Relaxed structures from a DFT study of these cases:
- an N vacancy with added 2 H near the interface of Si3N4 on the polar faces of Al0.25Ga0.75N
- an N vacancy near the interface of Si3N4 on the polar faces of Al0.25Ga0.75N

They can include metastable forms and reference structures, such as a clean host or a free molecule. Learned potentials proposed many of the starting structures, and made any amorphous part.

A periodic cell (Al20Ga55H23N145Si50, charge +3), relaxed in r2SCAN:
293
Lattice="11.4786 0 0 -0.4415 11.4701 0 -0.3003 -0.2072 23.7841" pbc="T T T"
H 7.286 10.316 0.024
N 10.193 1.197 0.479
N 0.039 6.631 0.545
N 9.171 4.406 0.684
N 6.988 1.981 0.785
N 3.832 2.715 0.84
N 0.746 3.521 0.847
N 6.087 5.027 0.771
N 2.125 8.899 0.847
N 10.563 9.681 0.826
N 4.303 11.08 0.78
N 8.304 7.371 0.926
N 5.244 8.043 0.917
N 1.636 0.418 0.952
N 3.099 5.805 0.954
N 7.469 10.422 1.011
Ga 8.737 2.498 1.246
Ga 10.139 7.86 1.336
Al 9.25 10.967 1.319
Ga 6.538 0.278 1.423
Ga 3.359 0.894 1.443
Al 0.403 1.678 1.359
Ga 5.688 3.188 1.402
Ga 10.948 4.872 1.406
Ga 7.834 5.573 1.449
Ga 1.791 7.051 1.377
Al 0.84 10.188 1.416
Ga 2.577 4.097 1.46
Al 4.762 6.271 1.453
Ga 6.986 8.632 1.547
Ga 3.902 9.33 1.498
N 9.231 10.941 3.24
N 0.359 1.758 3.277
N 8.793 2.518 3.258
N 10.967 4.849 3.32
N 10.105 7.846 3.301
N 0.862 10.08 3.332
N 6.53 0.209 3.375
N 3.493 0.958 3.391
N 5.665 3.324 3.363
N 2.578 4.058 3.412
N 7.829 5.55 3.376
N 4.827 6.332 3.38
N 1.737 7.116 3.381
N 3.9 9.325 3.428
N 6.952 8.616 3.461
Ga 1.686 0.45 3.912
Ga 10.1 1.246 3.938
Ga 7.001 2.017 3.923
Ga 9.205 4.288 3.947
Al 3.045 5.832 3.918
Ga 10.55 9.653 3.927
Ga 3.905 2.757 3.983
Ga 0.808 3.52 3.961
Al 6.09 5.059 3.972
Ga -0.029 6.613 3.989
Ga 8.336 7.346 3.974
Al 5.218 8.082 4.011
Al 2.14 8.861 3.993
Ga 7.459 10.439 3.961
Ga 4.347 11.148 4.028
N 1.699 0.468 5.898
N 10.105 1.235 5.902
N 6.996 1.965 5.906
N 3.902 2.758 5.937
N 0.783 3.549 5.928
N 9.261 4.304 5.909
N 6.114 5.047 5.868
N 3.004 5.849 5.858
N 8.344 7.365 5.926
N 5.196 8.135 5.902
N 2.168 8.86 5.907
N 10.542 9.657 5.894
N 7.429 10.463 5.925
N -0.025 6.566 5.957
N 4.375 11.137 5.991
Al 6.554 0.222 6.517
Ga 3.459 0.971 6.548
Ga 0.392 1.745 6.549
Ga 8.768 2.504 6.502
Ga 5.677 3.26 6.52
Ga 2.576 4.056 6.51
Al 10.992 4.805 6.511
Ga 7.883 5.558 6.481
Ga 4.781 6.324 6.501
Al 1.729 7.103 6.481
Ga 10.122 7.88 6.52
Ga 6.982 8.654 6.482
Al 3.897 9.376 6.51
Ga 0.839 10.156 6.532
Ga 9.216 10.927 6.527
N 6.547 0.226 8.435
N 11.009 4.798 8.424
N 7.844 5.557 8.439
N 1.738 7.106 8.391
N 6.951 8.639 8.447
N 3.925 9.342 8.415
N 3.43 1.012 8.53
N 0.428 1.71 8.543
N 8.77 2.511 8.461
N 5.643 3.286 8.497
N 2.621 4.016 8.494
N 4.84 6.321 8.484
N 10.117 7.918 8.502
N 0.854 10.207 8.534
N 9.221 10.929 8.5
Ga 9.222 4.312 9.007
Al 6.121 5.031 9.017
Ga -0.02 6.599 8.994
Ga 8.306 7.368 8.962
Al 5.226 8.104 8.993
Ga 4.32 11.151 9.036
Ga 10.099 1.25 9.101
Ga 6.995 2.003 9.078
Al 3.91 2.764 9.082
Ga 0.853 3.522 9.12
Ga 3.034 5.82 9.062
Ga 2.16 8.874 9.09
Ga 10.57 9.72 9.143
Ga 7.436 10.424 9.059
Al 1.732 0.47 9.161
N 6.155 5.009 10.935
N 8.339 7.394 10.914
N 5.214 8.1 10.901
N 3.916 2.776 11.005
N 9.235 4.324 10.952
N 2.987 5.858 11.049
N -0.003 6.659 10.965
N 7.443 10.421 11.036
N 4.273 11.064 10.994
N 1.707 0.468 11.116
N 10.084 1.306 11.061
N 7.06 1.985 11.073
N 2.181 8.826 11.083
N 0.834 3.51 11.153
N 10.56 9.755 11.277
Ga 10.099 7.913 11.382
Ga 7.908 5.611 11.495
Ga 4.81 6.285 11.458
Ga 6.973 8.627 11.518
Ga 6.477 0.171 11.58
Al 8.805 2.591 11.577
Ga 5.691 3.228 11.601
Ga 10.996 4.874 11.552
Al 1.696 7.099 11.642
Al 3.93 9.29 11.56
Ga 3.506 0.979 11.678
Al 0.362 1.717 11.652
Ga 2.62 4.064 11.75
Ga 9.122 11.054 11.756
Ga 0.96 10.14 11.867
H 0.233 1.495 13.233
H 3.886 1.175 13.309
H 9.575 7.961 13.335
N 6.07 -0.064 13.406
N 8.96 2.998 13.39
N 10.753 5.327 13.448
H 6.233 5.81 13.431
N 6.905 8.304 13.42
N 8.052 5.81 13.468
N 5.207 6.052 13.452
N 2.947 4.347 13.65
N 1.479 7.162 13.553
N 4.036 8.69 13.551
N 5.564 3.15 13.705
N 9.006 0.019 13.795
N 1.551 9.844 13.828
Si 9.174 4.622 13.928
H 4.29 9.639 13.899
H 6.536 3.348 13.964
Si 8.268 7.44 13.987
H 0.178 4.106 14.12
Si 5.445 7.711 14.075
Si 4.544 4.572 14.232
H 0.47 2.513 14.299
Si 0.153 6.488 14.294
Si 5.499 1.284 14.382
Si 2.399 8.412 14.355
H 9.307 11.009 14.353
Si 8.796 1.743 14.541
Si 6.937 11.203 14.48
N 0.503 3.408 14.839
N 7.205 1.403 15.078
Si 2.197 3.884 15.107
Si 0.869 10.628 15.12
N 1.461 0.84 15.385
N 10.647 10.62 15.547
N 9.191 4.372 15.598
N 3.338 2.718 15.684
N 8.499 7.901 15.653
N 4.611 0.436 15.757
N 10.066 1.837 15.759
N 5.689 7.666 15.761
N 6.58 10.188 15.78
N 4.677 4.823 15.935
N -0.355 6.779 15.888
N 2.806 8.042 16.011
Si 10.535 3.444 16.051
Si -0.167 0.776 16.174
Si 2.984 1.158 16.155
H 9.055 5.147 16.237
N 1.902 5.241 16.197
Si 7.045 8.618 16.302
N 1.296 10.042 16.748
Si 9.807 7.589 16.754
Si 4.369 7.93 16.778
Si 5.256 10.871 16.789
H 6.392 2.07 16.918
Si 4.503 3.331 16.852
Si 3.413 5.399 17.047
Si 0.487 5.7 17.075
Si -0.357 10.185 17.177
N 4.24 9.572 17.392
N 11.083 4.156 17.466
Si 2.504 9.174 17.483
N 5.656 2.35 17.571
H 6.819 6.028 17.665
N 2.562 1.358 17.789
N 10.31 8.894 17.795
N -0.169 0.3 17.874
N 9.401 6.411 17.911
N 4.036 6.69 17.946
N 6.837 0.122 18.027
N 3.428 4.002 18.024
N 7.097 8.761 18.001
H 2.047 0.607 18.227
N 0.606 6.722 18.453
Si 7.922 5.975 18.64
H 8.667 2.126 18.67
Si 7.358 10.361 18.742
Si 2.645 2.726 18.811
Si 10.043 3.853 18.944
Si 5.885 1.272 19.021
N 9.631 2.182 18.982
N 8.351 4.414 19.19
Si 10.556 6.495 19.235
N 2.087 8.84 19.191
Si 10.347 0.664 19.313
N 8.967 10.652 19.359
Si 10.096 9.281 19.513
Si 6.496 8.115 19.58
Si 4.269 6.263 19.691
N 4.959 -0.075 19.802
N 1.281 3.017 19.836
Si 1.601 7.259 19.823
N 10.924 4.96 19.924
N 3.822 2.291 19.953
N 5.412 4.888 19.996
N 2.56 5.848 20.133
N 7.494 6.845 20.085
N 4.884 7.912 20.112
N 6.399 2.471 20.223
N 9.883 7.751 20.162
N 6.624 9.745 20.168
Si 7.103 4.041 20.302
N 2.127 0.315 20.359
Si 1.706 10.06 20.449
Si 1.119 4.641 20.493
N -0.041 9.878 20.452
Si 4.89 3.361 20.617
Si 3.762 0.733 20.654
Si 4.768 9.731 20.664
Si 1.112 1.582 20.93
N 10.977 0.915 21.012
H -0.405 10.686 20.978
Si 8.684 7.354 21.331
N 0.692 7.359 21.413
H 0.153 8.225 21.374
N 3.125 9.873 21.529
Si 7.248 10.087 21.776
N 8.356 0.275 22.013
N 7.339 4.322 22.032
N 0.762 4.823 22.192
N 9.542 6.019 22.214
N 8.193 8.735 22.162
H 7.55 0.82 22.345
N 4.063 0.94 22.327
N 4.499 3.643 22.265
N 5.518 10.141 22.257
Si 9.792 1.247 22.397
N 1.66 2.291 22.403
N 10.1 3.027 22.377
H 5.455 6.133 22.386
Si -0.171 6.237 22.52
Si 8.95 4.396 22.696
Si 5.755 4.749 22.806
Si 4.043 10.827 22.819
Si 3.417 2.409 22.908
Si 0.36 3.342 22.91
H 1.902 8.673 23.61
H 10.217 9.453 23.586
H 7.944 7.32 23.699
H 4.975 7.894 23.68

A periodic cell (Al20Ga55H23N145Si50, charge +2, net moment 1 μB), relaxed in r2SCAN:
293
Lattice="11.4786 0 0 -0.4415 11.4701 0 -0.3003 -0.2072 23.7841" pbc="T T T"
H 7.283 10.31 0.026
N 10.198 1.198 0.478
N 0.043 6.63 0.547
N 9.176 4.406 0.686
N 6.993 1.978 0.79
N 3.834 2.713 0.843
N 0.751 3.52 0.846
N 6.092 5.024 0.775
N 2.129 8.896 0.848
N 10.566 9.678 0.826
N 4.307 11.077 0.784
N 8.307 7.368 0.927
N 5.248 8.04 0.919
N 1.639 0.414 0.954
N 3.104 5.803 0.958
N 7.472 10.419 1.012
Ga 8.744 2.496 1.244
Ga 10.143 7.856 1.336
Al 9.253 10.965 1.316
Ga 6.541 0.275 1.426
Ga 3.363 0.891 1.443
Al 0.407 1.676 1.357
Ga 5.691 3.186 1.402
Ga 10.953 4.871 1.405
Ga 1.794 7.047 1.377
Al 0.843 10.185 1.416
Ga 2.58 4.094 1.462
Ga 7.838 5.57 1.451
Al 4.767 6.267 1.456
Ga 6.99 8.629 1.549
Ga 3.905 9.327 1.501
N 9.234 10.934 3.239
N 0.362 1.752 3.277
N 8.796 2.512 3.259
N 10.97 4.843 3.321
N 10.108 7.84 3.301
N 0.865 10.073 3.332
N 6.534 0.202 3.378
N 3.496 0.952 3.392
N 5.668 3.318 3.364
N 2.581 4.052 3.414
N 7.832 5.544 3.379
N 4.831 6.326 3.382
N 1.74 7.11 3.381
N 3.902 9.317 3.43
N 6.955 8.61 3.462
Ga 1.689 0.443 3.915
Ga 10.103 1.238 3.94
Ga 7.003 2.01 3.926
Al 3.047 5.826 3.921
Ga 10.552 9.647 3.929
Ga 3.909 2.75 3.986
Ga 0.81 3.514 3.965
Ga 9.208 4.282 3.951
Al 6.094 5.053 3.975
Ga -0.027 6.607 3.992
Ga 8.339 7.34 3.977
Al 5.222 8.075 4.015
Al 2.142 8.853 3.998
Ga 7.463 10.432 3.966
Ga 4.35 11.141 4.032
N 1.701 0.456 5.9
N 10.106 1.222 5.902
N 6.997 1.954 5.907
N 3.904 2.747 5.937
N 0.784 3.539 5.929
N 9.263 4.295 5.912
N 6.117 5.038 5.87
N 3.007 5.841 5.859
N 8.346 7.357 5.926
N 5.199 8.126 5.904
N 2.169 8.849 5.909
N 10.544 9.648 5.893
N 7.432 10.453 5.929
N -0.022 6.555 5.955
N 4.376 11.127 5.992
Al 6.555 0.21 6.524
Ga 8.77 2.492 6.505
Ga 5.679 3.251 6.526
Ga 2.579 4.046 6.513
Al 10.995 4.797 6.517
Ga 7.885 5.553 6.489
Ga 4.783 6.314 6.507
Al 1.73 7.092 6.489
Ga 10.126 7.871 6.526
Ga 6.985 8.643 6.493
Al 3.898 9.366 6.517
Ga 0.839 10.145 6.543
Ga 9.22 10.914 6.538
Ga 3.46 0.96 6.556
Ga 0.393 1.732 6.554
N 6.546 0.211 8.438
N 11.011 4.787 8.427
N 7.845 5.552 8.443
N 1.738 7.09 8.395
N 3.926 9.328 8.417
N 3.43 0.998 8.533
N 0.428 1.694 8.54
N 8.769 2.494 8.459
N 5.644 3.276 8.5
N 2.625 4.002 8.489
N 4.842 6.308 8.485
N 10.123 7.907 8.495
N 6.955 8.625 8.454
N 0.852 10.19 8.538
N 9.224 10.911 8.508
Ga 9.22 4.298 9.003
Al 6.125 5.021 9.028
Ga -0.022 6.593 9.013
Ga 8.322 7.364 8.984
Al 5.227 8.089 9.001
Ga 10.1 1.234 9.11
Ga 6.994 1.989 9.082
Al 3.909 2.75 9.093
Ga 0.86 3.505 9.119
Ga 3.035 5.804 9.072
Ga 2.159 8.857 9.103
Ga 7.437 10.411 9.073
Ga 4.318 11.135 9.05
Al 1.729 0.452 9.171
Ga 10.57 9.696 9.175
N 9.226 4.305 10.941
N 6.164 4.997 10.947
N 8.359 7.397 10.925
N 5.209 8.081 10.904
N 3.914 2.761 11.008
N 2.995 5.834 11.047
N 0.002 6.635 10.979
N 7.439 10.41 11.046
N 4.269 11.044 11.003
N 1.7 0.447 11.116
N 10.079 1.294 11.066
N 7.052 1.97 11.067
N 0.843 3.487 11.135
N 2.179 8.802 11.085
N 10.562 9.74 11.279
Ga 10.996 4.838 11.512
Ga 7.921 5.614 11.497
Ga 4.811 6.266 11.475
Ga 10.12 7.895 11.511
Ga 6.968 8.612 11.529
Ga 6.47 0.16 11.59
Al 8.793 2.577 11.579
Ga 5.685 3.211 11.608
Al 3.924 9.269 11.574
Ga 3.494 0.963 11.701
Al 0.362 1.703 11.661
Al 1.71 7.069 11.672
Ga 2.62 4.047 11.778
Ga 9.122 11.039 11.773
Ga 0.96 10.117 11.883
H 0.222 1.527 13.239
H 3.806 1.141 13.301
H 9.342 8.279 13.273
N 6.075 -0.037 13.418
N 8.902 2.994 13.388
N 10.809 5.195 13.44
H 6.221 5.799 13.445
N 6.833 8.3 13.422
N 8.137 5.867 13.451
N 5.199 6.022 13.468
N 1.533 7.075 13.566
N 4.012 8.665 13.559
N 5.567 3.125 13.716
N 2.944 4.32 13.667
N 9.006 0.018 13.802
N 1.532 9.794 13.832
H -0.036 4.486 13.885
Si 9.157 4.605 13.938
H 4.258 9.607 13.925
H 6.543 3.334 13.954
Si 8.243 7.513 13.972
Si -0.042 6.748 14.141
Si 5.407 7.688 14.093
H 0.435 2.646 14.294
Si 4.53 4.537 14.262
Si 5.54 1.299 14.422
Si 2.381 8.353 14.357
H 9.312 11.014 14.365
Si 6.942 11.201 14.49
Si 8.803 1.75 14.562
N 0.529 3.407 14.983
N 7.219 1.397 15.116
Si 2.151 3.905 15.134
Si 0.879 10.609 15.119
N 1.503 0.813 15.365
N 10.652 10.645 15.527
N 9.196 4.363 15.598
N 8.488 7.919 15.649
N 3.362 2.743 15.692
N 4.627 0.449 15.766
N 10.071 1.851 15.754
N 5.678 7.666 15.774
N 6.575 10.186 15.786
N -0.367 6.787 15.857
Si 10.595 3.465 16.03
N 4.715 4.825 15.957
N 2.805 8.05 16.028
Si -0.131 0.811 16.135
Si 2.999 1.181 16.143
H 9.055 5.142 16.23
N 1.945 5.257 16.251
Si 7.037 8.617 16.307
Si 9.813 7.594 16.733
Si 4.363 7.935 16.796
N 1.274 10.03 16.752
Si 5.255 10.874 16.796
H 6.412 2.061 16.929
Si 4.525 3.331 16.863
Si 0.499 5.735 17.036
Si 3.438 5.391 17.073
Si -0.379 10.208 17.159
N 4.235 9.583 17.404
N 11.065 4.204 17.468
Si 2.494 9.179 17.478
N 5.681 2.35 17.583
H 6.805 6.042 17.679
N 2.57 1.365 17.784
N 10.289 8.916 17.781
N -0.165 0.325 17.853
N 9.387 6.437 17.909
N 6.844 0.121 18.033
N 4.058 6.693 17.965
N 7.091 8.764 18.007
N 3.474 3.998 18.056
H 2.022 0.625 18.195
N 0.599 6.75 18.442
H 8.708 2.141 18.567
Si 7.92 5.99 18.64
Si 7.367 10.364 18.744
Si 2.657 2.729 18.811
Si 10.05 3.879 18.922
Si 5.904 1.275 19.027
N 9.634 2.204 18.982
N 8.349 4.43 19.19
Si 10.555 6.51 19.218
N 2.096 8.848 19.196
Si 10.353 0.685 19.289
N 8.974 10.669 19.355
Si 10.101 9.292 19.499
Si 6.498 8.122 19.585
Si 4.271 6.273 19.7
N 4.971 -0.066 19.814
N 1.286 3.027 19.832
Si 1.595 7.268 19.811
N 10.922 4.979 19.928
N 3.815 2.296 19.976
N 5.417 4.899 20.019
N 2.555 5.859 20.131
N 7.496 6.855 20.094
N 4.888 7.922 20.129
N 6.401 2.479 20.232
N 9.888 7.764 20.159
N 6.635 9.752 20.174
Si 7.107 4.05 20.302
N 2.133 0.32 20.363
N -0.038 9.888 20.445
Si 1.709 10.066 20.446
Si 1.116 4.652 20.482
Si 4.892 3.366 20.622
Si 3.767 0.736 20.662
Si 4.774 9.736 20.668
Si 1.118 1.593 20.922
N 10.98 0.93 21.001
H -0.402 10.7 20.963
Si 8.691 7.366 21.328
N 0.695 7.37 21.418
H 0.152 8.233 21.378
N 3.131 9.88 21.534
Si 7.256 10.092 21.779
N 8.362 0.281 22.016
N 7.346 4.325 22.037
N 0.767 4.829 22.189
N 9.545 6.029 22.218
N 8.203 8.742 22.171
N 4.067 0.94 22.337
N 4.505 3.646 22.275
N 5.525 10.145 22.264
H 7.557 0.825 22.351
Si 9.8 1.254 22.385
N 1.664 2.295 22.403
N 10.105 3.034 22.381
H 5.465 6.139 22.4
Si -0.167 6.243 22.513
Si 8.956 4.403 22.696
Si 5.762 4.751 22.807
Si 4.047 10.827 22.821
Si 3.42 2.411 22.908
Si 0.366 3.348 22.907
H 1.905 8.67 23.61
H 10.217 9.449 23.586
H 7.948 7.316 23.7
H 4.978 7.891 23.682

A periodic cell (Al20Ga55H23N145Si50, charge +2, net moment 1 μB), relaxed in r2SCAN:
293
Lattice="11.4786 0 0 -0.4415 11.4701 0 -0.3003 -0.2072 23.7841" pbc="T T T"
H 7.278 10.325 0.021
N 10.197 1.197 0.481
N 0.041 6.63 0.547
N 9.176 4.405 0.683
N 6.993 1.98 0.79
N 3.837 2.712 0.842
N 0.75 3.519 0.849
N 6.093 5.026 0.769
N 2.127 8.898 0.849
N 10.565 9.681 0.827
N 4.31 11.076 0.779
N 8.306 7.372 0.922
N 5.245 8.042 0.915
N 1.639 0.416 0.959
N 3.102 5.803 0.957
N 7.47 10.422 1.008
Ga 8.743 2.498 1.244
Ga 10.141 7.859 1.334
Al 9.251 10.967 1.316
Ga 6.54 0.277 1.426
Ga 3.365 0.891 1.441
Al 0.406 1.677 1.361
Ga 5.692 3.189 1.401
Ga 10.952 4.872 1.404
Ga 7.839 5.574 1.446
Ga 1.792 7.048 1.376
Al 0.841 10.187 1.42
Ga 2.581 4.094 1.461
Al 4.766 6.269 1.451
Ga 6.988 8.633 1.544
Ga 3.904 9.329 1.499
N 9.229 10.94 3.238
N 0.36 1.756 3.281
N 8.793 2.519 3.259
N 10.967 4.85 3.318
N 10.104 7.846 3.3
N 0.861 10.079 3.336
N 6.529 0.209 3.378
N 3.494 0.956 3.392
N 5.664 3.324 3.363
N 2.579 4.056 3.414
N 7.829 5.552 3.373
N 4.827 6.333 3.377
N 1.737 7.116 3.38
N 3.898 9.325 3.429
N 6.95 8.617 3.458
Ga 1.687 0.448 3.917
Ga 10.098 1.244 3.94
Ga 7 2.017 3.927
Ga 9.205 4.291 3.949
Al 3.044 5.832 3.919
Ga 10.546 9.652 3.93
Ga 3.906 2.754 3.988
Ga 0.806 3.521 3.963
Al 6.09 5.061 3.97
Ga -0.031 6.614 3.991
Ga 8.334 7.347 3.976
Al 5.217 8.082 4.014
Al 2.139 8.858 3.997
Ga 7.457 10.438 3.966
Ga 4.347 11.146 4.035
N 1.699 0.465 5.907
N 10.098 1.232 5.902
N 6.992 1.966 5.909
N 3.899 2.752 5.943
N 0.776 3.55 5.927
N 9.258 4.309 5.909
N 6.109 5.05 5.861
N 3 5.85 5.856
N 8.336 7.37 5.925
N 5.19 8.138 5.902
N 2.166 8.858 5.909
N 10.534 9.658 5.894
N 7.423 10.465 5.928
N -0.029 6.568 5.954
N 4.372 11.137 5.999
Al 6.551 0.224 6.527
Ga 0.385 1.744 6.546
Ga 8.766 2.508 6.504
Ga 5.675 3.268 6.524
Ga 2.572 4.056 6.509
Al 10.988 4.811 6.518
Ga 7.875 5.563 6.485
Ga 4.777 6.325 6.507
Al 1.723 7.101 6.49
Ga 10.116 7.879 6.528
Ga 6.974 8.657 6.496
Al 3.893 9.375 6.522
Ga 0.832 10.148 6.538
Ga 9.208 10.924 6.54
Ga 3.459 0.967 6.563
N 6.541 0.234 8.447
N 11.005 4.807 8.429
N 7.829 5.564 8.432
N 1.729 7.105 8.395
N 3.918 9.347 8.427
N 0.416 1.707 8.531
N 8.765 2.518 8.456
N 5.638 3.299 8.495
N 2.617 4.01 8.482
N 4.831 6.323 8.476
N 10.106 7.919 8.498
N 6.935 8.648 8.454
N 0.841 10.194 8.531
N 9.206 10.925 8.51
N 3.429 1.001 8.566
Ga 9.208 4.328 9.009
Al 6.112 5.046 9.043
Ga -0.03 6.613 9.024
Ga 8.295 7.374 8.976
Al 5.213 8.096 9.017
Al 1.701 0.455 9.142
Ga 10.086 1.25 9.104
Ga 6.991 2.021 9.082
Al 3.911 2.776 9.078
Ga 0.85 3.52 9.116
Ga 3.03 5.816 9.073
Ga 2.153 8.866 9.111
Ga 7.421 10.427 9.093
Ga 4.336 11.135 9.06
Ga 10.556 9.711 9.167
N 9.218 4.348 10.94
N 8.311 7.414 10.902
N 5.183 8.096 10.905
N 3.921 2.771 11.007
N 6.143 5.022 10.954
N 2.974 5.832 11.023
N -0.017 6.678 10.997
N 1.675 0.445 11.103
N 10.069 1.308 11.056
N 7.061 2.024 11.058
N 0.83 3.496 11.126
N 2.18 8.816 11.09
N 7.405 10.445 11.076
N 4.298 11.063 11.072
N 10.549 9.762 11.263
Ga 3.467 0.974 11.486
Ga 10.992 4.869 11.511
Ga 7.883 5.641 11.548
Ga 10.061 7.925 11.456
Ga 6.934 8.629 11.546
Ga 6.495 0.249 11.637
Al 8.806 2.617 11.563
Ga 5.696 3.255 11.643
Ga 4.786 6.282 11.55
Al 3.921 9.266 11.617
Al 0.342 1.718 11.654
Al 1.717 7.072 11.682
Ga 2.603 4.065 11.777
Ga 9.107 11.054 11.779
Ga 0.943 10.101 11.891
H 0.223 1.495 13.23
H 9.171 8.448 13.151
H 3.717 1.196 13.371
N 8.991 3.017 13.367
N 8.273 5.924 13.437
N 6.808 8.313 13.422
N 6.129 0.36 13.513
N 10.905 5.191 13.451
N 4.988 6.115 13.455
N 2.971 4.224 13.647
N 1.631 7.041 13.573
H 10.697 7.75 13.612
N 4.042 8.741 13.579
N 5.504 3.14 13.712
N 8.994 0.043 13.78
H 0.051 4.46 13.848
N 1.521 9.77 13.829
Si 9.235 4.64 13.938
Si 8.238 7.561 13.936
H 6.481 3.194 14.019
H 4.27 9.646 14.017
Si 5.403 7.625 14.068
Si 4.562 4.657 14.197
Si 0.075 6.708 14.186
Si 4.936 1.381 14.317
H 0.481 2.602 14.318
Si 2.431 8.341 14.346
H 9.265 10.997 14.345
Si 8.965 1.773 14.526
Si 7.363 -0.102 14.589
N 0.592 3.363 15
Si 2.211 3.86 15.111
Si 0.876 10.569 15.125
N 7.446 1.488 15.3
N 1.506 0.777 15.38
N 10.653 10.619 15.547
N 3.45 2.616 15.636
N 9.272 4.36 15.592
N 8.525 7.955 15.619
N 6.529 10.21 15.743
N 4.54 0.349 15.777
N 10.152 1.848 15.766
N 5.7 7.662 15.766
N 4.707 4.787 15.927
N -0.315 6.762 15.881
Si 10.665 3.465 16.038
N 2.825 8.037 16.03
Si -0.102 0.777 16.159
Si 2.96 1.111 16.22
H 9.109 5.121 16.24
N 1.974 5.217 16.234
Si 7.048 8.632 16.264
Si 9.835 7.58 16.714
Si 4.56 3.298 16.831
Si 4.389 7.91 16.789
N 1.291 10.01 16.761
Si 5.227 10.838 16.796
H 6.414 2.016 16.899
Si 3.467 5.364 17.05
Si 0.538 5.712 17.047
Si -0.362 10.178 17.174
N 4.249 9.545 17.433
N -0.37 4.186 17.488
Si 2.508 9.143 17.48
N 5.687 2.302 17.564
H 6.822 6.025 17.658
N 2.511 1.369 17.821
N 10.308 8.888 17.789
N -0.144 0.297 17.872
N 9.404 6.421 17.892
N 6.847 0.101 18.018
N 3.488 3.952 18.008
N 4.074 6.662 17.957
N 7.107 8.768 17.975
H 1.9 0.668 18.217
H 8.732 2.129 18.546
N 0.624 6.727 18.452
Si 7.934 5.976 18.62
Si 7.378 10.351 18.731
Si 2.661 2.735 18.825
Si 10.069 3.865 18.925
Si 5.919 1.258 19.017
N 9.651 2.188 18.979
N 8.364 4.417 19.181
Si 10.567 6.497 19.206
N 2.104 8.831 19.202
Si 10.362 0.669 19.3
N 8.982 10.654 19.354
Si 10.109 9.274 19.5
Si 6.507 8.114 19.556
Si 4.284 6.259 19.693
N 4.978 -0.074 19.806
N 1.294 3.024 19.846
Si 1.61 7.252 19.821
N 10.928 4.972 19.934
N 3.822 2.289 19.976
N 5.426 4.883 20.007
N 2.572 5.841 20.135
N 7.506 6.848 20.069
N 4.901 7.91 20.116
N 6.413 2.467 20.219
N 9.9 7.745 20.156
N 6.641 9.739 20.16
Si 7.118 4.04 20.29
N 2.139 0.309 20.374
N -0.031 9.875 20.448
Si 1.717 10.054 20.446
Si 1.121 4.648 20.491
Si 4.907 3.352 20.62
Si 3.774 0.728 20.657
Si 4.783 9.723 20.658
Si 1.126 1.583 20.931
N 10.987 0.92 21.008
H -0.394 10.684 20.97
Si 8.696 7.351 21.316
N 0.708 7.359 21.424
H 0.166 8.223 21.377
N 3.142 9.87 21.53
Si 7.264 10.078 21.767
N 8.37 0.268 22.012
N 7.351 4.317 22.028
N 0.77 4.823 22.197
N 9.547 6.02 22.216
N 8.209 8.728 22.159
H 7.562 0.811 22.341
N 4.077 0.934 22.333
N 4.516 3.636 22.271
N 5.535 10.136 22.255
Si 9.803 1.247 22.388
N 1.669 2.288 22.41
N 10.109 3.026 22.381
H 5.471 6.133 22.387
Si -0.165 6.237 22.514
Si 8.959 4.396 22.692
Si 5.768 4.745 22.801
Si 4.057 10.82 22.815
Si 3.428 2.405 22.907
Si 0.369 3.342 22.911
H 1.901 8.673 23.611
H 10.219 9.452 23.586
H 7.95 7.323 23.694
H 4.975 7.895 23.678
